PBEsol gives an As-for-N substitution (As(N)) (site 1 of 2) in Ti₂NbMo₃N₆ (R3) (substituted fraction x = 1/24) a substitutional energy of 4.8 eV.

r²SCAN+SOC gives Ti substituting for Nb in Nb3S4 (P63/m) (1 in 12) (remark: doubtful: it includes the strain energy of another functional's geometry) a substitutional energy of -0.7 eV.

MACE-MPA-0 (machine-learned potential) gives a Zr-for-Hf substitution (Zr(Hf)) in HfTiNi₂Ge₄ (P4mm) (substituted fraction x = 1/4) a substitutional energy of -0.3 eV.

optB88-vdW predicts that a Ta-for-Nb substitution (Ta(Nb)) in Ti₂NbB₄ (Immm) (substituted fraction x = 1/5) (remark: doubtful: it includes the strain energy of another functional's geometry) has a substitutional energy of 0.1 eV.

optB88-vdW gives a Bi-for-Sn substitution (Bi(Sn)) in ScPt₉Sn₂ (P4/mmm) (substituted fraction x = 1/4) (remark: doubtful: it includes the strain energy of another functional's geometry) a substitutional energy of 1.6 eV.

r²SCAN+D3(BJ)-ATM predicts that an O-for-Cl substitution (O(Cl)) (4-fold site) in potassium trichlorocadmate (Imma) (substituted fraction x = 1/18) (remark: doubtful: it includes the strain energy of another functional's geometry) has a substitutional energy of 2.2 eV.

PBEsol predicts that a Ca-for-Y substitution (Ca(Y)) in Mg₂YAu (F-43m) (substituted fraction x = 1/8) has a substitutional energy of 0.6 eV.

r²SCAN+SOC predicts that a Sn-for-As substitution (Sn(As)) (4-fold site) in Sr₂MgRh₄As₃ (C222) (substituted fraction x = 1/9) (remark: doubtful: it includes the strain energy of another functional's geometry) has a substitutional energy of 0.2 eV.

r2SCAN gives Bi substituting for Ge (4-fold site) in Ba2Cu4SnGe3 (C222) (1 in 9) a substitutional energy of 0.0 eV.

LDA predicts that a Sb-for-As substitution (Sb(As)) in CeNiAs (P-6m2) (substituted fraction x = 1/8) (remark: doubtful) has a substitutional energy of 1.0 eV.

HSE06 predicts that an As-for-O substitution (As(O)) in rhombohedral barium bismuth oxide (R-3) (substituted fraction x = 1/18) (remark: doubtful: the cells may differ in a second way, such as a distortion that only some of them made, so their differences needn't come from the stated change) has a substitutional energy of 1.2 eV.

PET-OMat-S (machine-learned potential) predicts that a Bi-for-Se substitution (Bi(Se)) (site 3 of 6) in NbWMoSe₆ (Cm) (substituted fraction x = 1/18) (remark: doubtful: it includes the strain energy of another functional's geometry) has a substitutional energy of 2.0 eV.

HSE06 gives a Ge-for-In substitution (Ge(In)) (site 1 of 3) in IrIn₆ (P4/mmm) (substituted fraction x = 1/24) (remark: doubtful) a substitutional energy of 0.3 eV.

vdW-DF2 predicts that a Cd-for-Mg substitution (Cd(Mg)) (site 3 of 3) in Ba₂Mg₄Sn₃Ge (C222) (substituted fraction x = 1/12) (remark: doubtful: it includes the strain energy of another functional's geometry) has a substitutional energy of 0.3 eV.

r2SCAN predicts that a Ca-for-Cu substitution (Ca(Cu)) (site 1 of 2) in famatinite-type Cu₃AsSe₄ (substituted fraction x = 1/12) has a substitutional energy of -2.6 eV.

optB88-vdW predicts that an Al-for-Ga substitution (Al(Ga)) (site 3 of 4) in Ga₄SeS₃ (P-6m2) (substituted fraction x = 1/32) (remark: doubtful: it includes the strain energy of another functional's geometry) has a substitutional energy of -0.9 eV.

r2SCAN gives an Al-for-Co substitution (Al(Co)) in XA-type Mn₂CoGa (substituted fraction x = 1/8) (remark: doubtful) a substitutional energy of 0.6 eV.

rMS-RPBEl predicts that a K-for-La substitution (K(La)) (next to 1 Ca, 3 La and 12 Pt) in CaLa₃Pt₈ (Cm) (substituted fraction x = 1/9) (remark: doubtful: it includes the strain energy of another functional's geometry) has a substitutional energy of 2.8 eV.

r2SCAN predicts that Mn substituting for W in NbWIr6 (P-6m2) (1 in 6) has a substitutional energy of 0.5 eV.

MACE-MPA-0 (machine-learned potential) predicts that Zr substituting for Al (site 1 of 2) in SrAl4O7 (C2/c) (1 in 8) has a substitutional energy of 0.3 eV.

r²SCAN+D3(BJ) predicts that a P-for-Se substitution (P(Se)) (site 1 of 3) in Nb₂Mo₂S₅Se₃ (P1) (substituted fraction x = 1/6) has a substitutional energy of 1.5 eV.

r2SCAN predicts that a Fe-for-Zn substitution (Fe(Zn)) (site 1 of 8) in zinc monosulfide (P3m1) (substituted fraction x = 1/24) (remark: doubtful: the run may have ended in a false, metastable or unconverged electronic or spin state) has a substitutional energy of 1.3 eV.

PET-OMAD-S (machine-learned potential) gives a Si-for-Al substitution (Si(Al)) in MgSc₂Ru₄Al (P4/mmm) (substituted fraction x = 1/4) a substitutional energy of -0.7 eV.

MACE-MPA-0 (machine-learned potential) predicts that a C-for-N substitution (C(N)) in Hf₅Zr₂N₂ (C2/m) (substituted fraction x = 1/8) has a substitutional energy of 1.9 eV.

LDA gives H substituting for O (site 1 of 4) in Mg2SiO4 (Cmc21) (1 in 24) (remark: doubtful: it includes the strain energy of another functional's geometry) a substitutional energy of 7.5 eV.

rev-vdW-DF2 predicts that Ge substituting for V in D022 VAl3 (I4/mmm) (1 in 9) (remark: doubtful: it includes the strain energy of another functional's geometry) has a substitutional energy of 3.0 eV.

r2SCAN predicts that Ni substituting for Cu in CuPSe (Pnma) (1 in 8) has a substitutional energy of 0.2 eV.

PBEsol gives an As-for-O substitution (As(O)) in cubic rhenium(VI) oxide (substituted fraction x = 1/24) (remark: doubtful) a substitutional energy of 4.9 eV.

r2SCAN gives V substituting for Ti (site 2 of 2) in γ-Ti3O5 (C2/c) (1 in 12) a substitutional energy of 0.7 eV.

PET-OMAD-S+D3(BJ) (machine-learned potential) gives an As-for-Te substitution (As(Te)) in NiAs-type magnesium telluride (P6₃/mmc) (substituted fraction x = 1/24) a substitutional energy of 1.2 eV.

r2SCAN predicts that a Hf-for-Ti substitution (Hf(Ti)) (site 1 of 3) in Ti₅RuFe₄ (P4/mmm) (substituted fraction x = 1/20) has a substitutional energy of 0.4 eV.

r²SCAN+D4 predicts that a Sb-for-Te substitution (Sb(Te)) (site 2 of 2) in BaSrTe₂ (R3m) (substituted fraction x = 1/14) (remark: doubtful: it includes the strain energy of another functional's geometry) has a substitutional energy of 2.7 eV.